DFT results

(110)-oriented aluminum with 1.1 × 10¹⁴ oxygen atoms/cm² added to its bare surface, recoil ejection of Al from the surface, kick along the outward normal to Al, 6 Al-Al and 1 Al-O bonds to the surface, 0.43 Å below the highest atom, 0.90 nm² cell at 0 K, one trajectory at 5.551 eV recoil / r2SCAN molecular dynamics / largest force drawing Al back toward the surface 1.72 eV/Å / upward displacement of the Al atom at maximum force 2.40 Å / off-normal flight angle at the point of Al escape 30 degrees / in-plane kinetic energy of Al on leaving the surface 0.20 eV / slab kinetic energy at the moment of Al escape 0.43 eV / maximum atomic displacement in the slab as the Al atom clears the surface 1.31 Å